low-density amorphous InGaZnO₄ (5.53 g/cm³), Zn atom (bonded to 4 O at 1.94 to 2.04 Å) (the highest in coupling of 3 such), quenched, defect-free, sample ID 1; DFT-r2SCAN (remark: such values missed their lab check; a learned potential made the glass); ⁶⁷Zn quadrupole coupling C_Q (eQV_zz/h): 22.5 MHz; asymmetry parameter η of the electric field gradient tensor: 0.75
indium gallium oxide (amorphous, 3 In per 1 Ga), O atom (neighbours Ga at 1.83 Å (which has 4 O), In at 2.11 Å (5 O), In at 2.19 Å (6 O)), defect-free quenched configuration #1, spectral broadening 1 eV, measured ZnO peak used as the energy calibration standard; r2SCAN with half a core hole (remark: such values missed their lab check; a learned potential made the glass); X-ray absorption onset E_onset at the O K edge (0.25 Mb criterion): 532.00 eV; center of gravity of the O K-edge absorption from 528 to 548 eV: 538.58 eV; O K-edge NEXAFS peak position (1st of 3): 533.9 eV; O K-edge photoabsorption peak location (no. 2 of 3): 536.0 eV; energy of the 3rd of 3 peaks in the O K-edge XAS spectrum: 538.7 eV
gaseous SbH2(SMe); PBE0-D3(BJ); distance from the central Sb to the ligand H atom: 1.716 angstrom; distance from the central Sb to the ligand S atom: 2.409 angstrom; q_IAO of the central Sb: 0.43 e; central-atom Sb charge from Bader charge analysis: 1.04 e
complex of one oxygen vacancy and 2 fluorine atoms near the a-Al₂O₃/a-InGaZn₄O₇ interface, 0.2 Å into the a-InGaZn₄O₇ from interface 2; DFT-r2SCAN (remark: one site in one model; a lower structure may be missing; not checked against measurements); reaction energy of passivation with F₂ as the atomic reservoir, E_F at midgap of amorphous InGaZn₄O₇ (negative if exothermic): -7.18 eV; passivation reaction energy (negative if exothermic) from 2 HF, releasing H₂, Fermi level at mid-gap of amorphous InGaZn₄O₇: -1.54 eV
m-Hf₀.₅Zr₀.₅O₂ (001) slab in vacuum (P21/c, 6 cation layers), alternating Hf/Zr layers, coverage of 1 HF per 27 Å² surface cell on each side; r2SCAN+rVV10 (remark: not checked against measurements; sensitive to the arrangement of H); interplanar spacing of cation planes 1 and 2, indexed from the surface with the higher vacuum energy level: 2.627 angstrom; interplanar spacing of cation planes 2 and 3, indexed from the surface with the higher vacuum energy level: 2.616 angstrom; interplanar spacing of cation planes 3 and 4, indexed from the surface with the higher vacuum energy level: 2.618 angstrom; interplanar spacing of cation planes 4 and 5, indexed from the surface with the higher vacuum energy level: 2.615 angstrom; interplanar spacing of cation planes 5 and 6, indexed from the surface with the higher vacuum energy level: 2.628 angstrom
the gas-phase dissociative electron attachment e⁻ + RhCp(CO) → Rh(CO)⁻ + Cp; ωB97M-V//ωB97X-D3(BJ) (remark: not checked against measurements; a ground state's spin is unsure); 0 K thermochemical limit for the reaction: 1.99 eV
Zn(C2H5)(dmap) adsorbed on Ni(111), dmap: 1-dimethylamino-2-propoxide; rev-vdW-DF2 (remark: this method missed its lab check); surface binding energy of the adsorbate, E_b (negative if bound): -2.31 eV; formation energy relative to Zn(s), CH₄(g), H₂O(g), NH₃(g) and H₂(g): 4.09 eV
reaction Al(CH3CH(CH2)CH3)2(CH3)* → Al(CH3CH(CH2)CH3)(CH3)* + CH3CH(CH2)CH3* on Al-terminated Al3Ti(110); r2SCAN+rVV10//rev-vdW-DF2 (remark: this method puts whole depositions too far uphill); ΔE_rxn (species adsorbed separately): -0.28 eV
4H-SiC in P6₃mc, (Fᵢ–O_C) defect complex, charge-state-specific ground-state geometry; DFT-HSE06 (remark: not checked against measurements); formation energy change ΔE_form of the defect in charge state 0 for a -1.5% hydrostatic change in cell volume: 234 meV; formation energy change ΔE_form of the defect in charge state 0 for a +1.5% hydrostatic change in cell volume: -232 meV; ΔE_form (-2% biaxial strain, (001) plane, q = 0): 415 meV; ΔE_form (+2% biaxial strain, (001) plane, q = 0): -501 meV; strain-induced shift in formation energy for the lowest-energy defect orientation, uniaxial stress along [100], -1% strain, q = 0: 12 meV; strain-induced shift in formation energy for the lowest-energy defect orientation, uniaxial stress along [100], +1% strain, q = 0: -135 meV
alpha-quartz SiO₂ in P3₂21, (N_O–Mg_Si) defect complex, charge -1, spin 1, about C1 symmetry, nucleus: N with 1 Si at 1.76 Å and 1 Mg at 2.12 Å, part of the defect and with the most spin; r2SCAN on HSE06 geometries; ¹⁴N nuclear quadrupole coupling constant: -5.46 MHz; N↑ − N↓ in the atom's Voronoi cell: 1.781 electrons
bilayer of H-MoSTe (S-Mo-Te from the bottom) on WSe2 in AbA BcB stacking, sites labeled bottom to top, uppercase for anions and lowercase for cations, strained to the same lattice parameter; rev-vdW-DF2 (remark: not checked against measurements; sensitive to the choice of valence shells); vdW gap d_vdW (atomic plane to atomic plane): 3.005 angstrom
gas-phase dissociation Si(vinyl)F3 → SiF3 + C2H3; r2SCAN-D4//ωB97X-D3(BJ) (remark: not checked against measurements); energy required to break the bond at T = 0 K: 4.29 eV
bond scission of adsorbed OBO that gives BO* and O* on molybdenum (110); optB88-vdW//rev-vdW-DF2 (remark: not checked against measurements); ΔE_rxn (species adsorbed separately): -0.56 eV
(10-14) NiCl₂ with one additional NiCl₂ unit, reaction Ni* + Cl* + CH4(g) → Ni(CH3)* + HCl(g) at the added Ni atom (originally bonded to 4 Cl), 1.44 nm^2 surface supercell; HSE06-D3(BJ)//r2SCAN+rVV10 (remark: not checked against measurements; another spin state is close in energy); reaction energy ΔE for taking up the ligand: 2.30 eV
an O vacancy in amorphous In-Ga-Zn oxide (In:Ga:Zn = 1:3:2), 168-atom sample no. 7; HISS + transition-state theory with r2SCAN prefactors (remark: a learned potential made the glass; not checked against measurements); log10 of the defect diffusion coefficient in cm²/s at 100 °C, with the Fermi level at the CBM and trapping at charge 0: -41.1; log10 of the defect diffusion coefficient in cm²/s at 200 °C, with the Fermi level at the CBM and trapping at charge 0: -32.5; log10 of the defect diffusion coefficient in cm²/s at 300 °C, with the Fermi level at the CBM and trapping at charge 0: -26.9; log10 of the defect diffusion coefficient in cm²/s at 400 °C, with the Fermi level at the CBM and trapping at charge 0: -23.0
bare (0001) surface of β-Si₃N₄, reaction HfCl3* → HfCl2* + Cl* (further dissociation; following HfCl4 → HfCl3* + Cl*; the grafted Hf is bonded to three N of the surface), periodic surface cell, 1.50 nm²; r2SCAN+rVV10; transition-state interatomic distance of the Hf–Cl bond broken in the reaction: 3.54 angstrom; lower-bound estimate of the transition structure's imaginary frequency: 58 cm⁻¹